{"formula": "Ga–N bond-breaking step in the wet etching of GaN (modeled by the Ga(OH)₂(H₂O)-NHGa(OH)₂(H₂O) cluster) by CH3COOH(aq)", "case": "microsolvated by 3 extra waters, 1 mol/L etchant, metal binds the entering ligand first", "xc": "r²SCAN-D4/SMD//B3LYP-D4", "remark": "this method missed its lab check; the metal has fewer neighbors than in many solids, so may react far more easily than its film; the metal may hold too few waters; ωB97M-V's barriers on metals are below measured ones; forms with a further bridge, which can be much lower, were left out", "free energy of activation ΔG_act (25 °C, max. rise from reactants or any prior minimum) [kJ/mol]": 53.5, "log₁₀(k_TST/s⁻¹) per bond (25 °C, [etchant] = 1 M)": 3.4}
{"formula": "H₃PO₄-mediated W–O bond scission in the WO₃ model cluster WO₂(OH)-OWO₂OH in water", "case": "microsolvated by 3 extra waters, 1 mol/L etchant, metal binds the entering ligand first", "xc": "r²SCAN-D4/SMD//B3LYP-D4", "remark": "this method missed its lab check; the metal has fewer neighbors than in many solids, so may react far more easily than its film; the metal may hold too few waters; ωB97M-V's barriers on metals are below measured ones; forms with a further bridge, which can be much lower, were left out", "free energy of activation ΔG_act (25 °C, max. rise from reactants or any prior minimum) [kJ/mol]": 48.9, "log₁₀(k_TST/s⁻¹) per bond (25 °C, [etchant] = 1 M)": 4.2}
{"formula": "aqueous cleavage of the Si-O bond of Si-OH at a corner of the cube Si8O12, whose other corners bear H (a cluster model of SiO2) by water (helped by H3PO4)", "case": "with 3 extra explicit water molecules and 1 M etchant, via an associative route", "xc": "ωB97M-V/SMD//B3LYP-D4", "remark": "this method missed its lab check", "free energy of activation ΔG_act (25 °C, max. rise from reactants or any prior minimum) [kJ/mol]": 85.8, "log₁₀(k_TST/s⁻¹) per bond (25 °C, [etchant] = 1 M)": -2.2, "base-10 logarithm of the second-order rate constant per bond in L/(mol·s) from the Eyring equation at 25 °C and infinite dilution": -2.2}
{"formula": "oxidation of the Ge–Ge bond in the Ge model cluster GeH(GeH₃)(OH)-GeH₃ by aqueous H₂SO₅", "case": "3 further explicit H2O molecules, [etchant] 1 M, preassociated, alternative path, one-step oxidation pathway", "xc": "ωB97M-V/SMD//B3LYP-D4", "remark": "this method missed its lab check; probably too high, as this functional overestimates saddles with a long O-O bond; ωB97M-V's barriers for Ge and SiGe are far above those from measured etch rates", "free energy of activation ΔG_act (25 °C, max. rise from reactants or any prior minimum) [kJ/mol]": 109.9}
{"formula": "reaction of the OH⁻ anion with Ge(OH)₃–OGe(OH)₃ (model compound for GeO₂) that cleaves the Ge–O linkage in water", "case": "A-type (associative) path, +1 explicit H2O, 1 M etchant", "xc": "r²SCAN-D4/SMD//B3LYP-D4", "remark": "this method missed its lab check; with so few waters the barrier may be far off", "free energy of activation ΔG_act (25 °C, max. rise from reactants or any prior minimum) [kJ/mol]": 34.5, "log₁₀(k_TST/s⁻¹) per bond (25 °C, [etchant] = 1 M)": 6.7}
{"formula": "TaO(OH)₂–OTaO(OH)₂ + H₃O⁺(aq) (Ta–O acid hydrolysis, Ta₂O₅ cluster model)", "case": "reactants plus 3 explicit H2O, etchant conc. 1 M, hydrolysis route", "xc": "LC-ωPBE-D3(BJ)/SMD//B3LYP-D4", "remark": "this method missed its lab check; the metal has fewer neighbors than in many solids, so may react far more easily than its film; the metal may hold too few waters; ωB97M-V's barriers on metals are below measured ones; forms with a further bridge, which can be much lower, were left out", "free energy of activation ΔG_act (25 °C, max. rise from reactants or any prior minimum) [kJ/mol]": 69.0, "log₁₀(k_TST/s⁻¹) per bond (25 °C, [etchant] = 1 M)": 0.7}
{"formula": "Si-Si bond oxidation by H₂O₂ in water (silicon cluster model SiH₂(SiH₃)-SiH₃)", "case": "4 extra explicit H2O, [etchant] = 1 M, multistep oxidation pathway", "xc": "ωB97M-V/C-PCM//B3LYP-D4", "remark": "this method missed its lab check", "free energy of activation ΔG_act (25 °C, max. rise from reactants or any prior minimum) [kJ/mol]": 125.2, "log₁₀(k_TST/s⁻¹) per bond (25 °C, [etchant] = 1 M)": -9.1}
{"formula": "Ge–Si oxidation by HO₂⁻(aq) in SiGe modeled as the Ge(SiH₃)(OH)F-SiH₃ cluster", "case": "3 extra explicit H2O, [etchant] = 1 M, multistep oxidation pathway", "xc": "PBE0-D3(BJ)/SMD//B3LYP-D4", "remark": "this method missed its lab check; ωB97M-V's barriers for Ge and SiGe are far above those from measured etch rates", "largest free energy barrier at 25 °C measured from the reactants or any preceding on- or off-pathway minimum [kJ/mol]": 38.3, "log₁₀(k_TST/s⁻¹) per bond (25 °C, [etchant] = 1 M)": 6.1}